Calculated properties

DFT-LDA gives ordered Sn0.5Ge0.5C7 (space group P-4m2, #115) a formation energy per atom of 0.97 eV/atom. DFT-LDA predicts that Ru3Rh (space group R-3m, #166) has a DOS within ~0.2 eV of EF of 1.086 states/eV per atom and an average vF of 5.513 10⁵ m/s. r²SCAN predicts that MgZn2O3 (space group Imm2, #44) (remark: doubtful) has a reciprocal of the direction-averaged inverse hole effective mass of 0.779 m₀. GGA-PBE gives SnGe2SiO8 (space group Immm) (remark: doubtful: it includes the strain energy of another functional's geometry) a formation energy per atom of -1.65 eV/atom.